Simulation summary

- tetragonal Pt₉ZnIn₂ (P4/mmm), Au substitutional on Pt (site 1 of 4), site fraction 1/18: HSE06 D(E) averaged from about 0.4 eV below to about 0.4 eV above EF 0.553 states/eV per atom
- monoclinic Be₂Si₂AsP₃ (Pm): rSCAN (remark: doubtful: the gap is so narrow that the bands may be inverted) CBM effective mass 0.35 mₑ
- tetragonal U₃Si (triuranium silicide) (I4/mcm): MGGAC D(E) averaged from about 0.2 eV below to about 0.2 eV above EF 1.234 states/eV per atom
- Sc4HfTi3Ir6 (Cm): PET-MAD-S 1.6 (machine-learned potential) V/N 18 Å³/atom
- (0 1 0)-oriented monoclinic In₂PAs surface (Cm), slab thickness = 4.2 Å: PBEsol γ_surf 0.5 J m-2
- (3 1 1)-oriented Cu3Au-type Pd₃Sn surface, slab thickness = 6.0 Å: EV93 vacuum work function 3.9 eV
- orthorhombic WMoRu₄Ir₂ (Amm2), neutral Ru-on-Ir antisite defect, 32-atom supercell, elemental reference states: r2SCAN ΔEf 0.6 eV
- monoclinic MgZrTiO₅ (Cm), neutral Ti-on-Zr antisite defect (site 1 of 2), 48-atom supercell, elemental reference states: HSE06 ΔEf 0.7 eV